Simulation summary

compound; case; method; remark; result
the reaction H2* → 2 H* on Rh(100); -; harmonic transition-state theory on r2SCAN+rVV10//rev-vdW-DF2; "the same calculation in rev-vdW-DF2 missed its lab check on barriers; it probably has a faster way to split; no saddle was found on the path"; "log10 k_fwd (s⁻¹) at 200 °C 12.3; log10 k_fwd (s⁻¹) at 300 °C 12.5; log10 k_fwd (s⁻¹) at 400 °C 12.6; log10 of the reverse rate coefficient in s⁻¹ per surface site at 300 °C, for unit coverages of the reacting species 4.9; log10 of the reactive uptake coefficient per gas-surface collision at T = 300 °C 0.0"
gaseous ZrCl3(NHMe); name: trichloro(methylamido)zirconium; binary-encounter-Bethe (BEB) theory on G0W0 levels//ωB97X-D3(BJ); not checked against measurements; "total cross section for ionization by electron impact at 100 eV 19.3 Å²; total cross section for ionization by electron impact at 200 eV 15.0 Å²; total cross section for ionization by electron impact at 500 eV 8.69 Å²; total cross section for ionization by electron impact at 1000 eV 5.23 Å²"
monoclinic ZrO2; Al-Sr pair (Al_Zr–Sr_Zr), charge -3, atom: Sr with 7 O at 2.30 to 2.57 Å, part of the defect; HSE06 ΔSCF on r2SCAN geometries; such values missed their lab check, which had only other elements; Sr 3d XPS chemical shift vs. Sr on the Zr site (q = -2) 0.22 eV
α-cristobalite SiO2(101) with 4.9 single silanols per nm²; "C atom (in C5H7NiO2; bonded to 3 H and C; one of 2 alike) of the adsorbed product of the step O-H* + Ni(acac)2 → O-Ni(acac)* + Hacac, coverage 0.61 per nm²"; HSE06 ΔSCF on r2SCAN+rVV10 geometries; "not checked against measurements; the product may have lower forms"; core-level C 1s binding-energy shift (relative to C bonded to 3 H and C in gaseous Ni(acac)2) 0.22 eV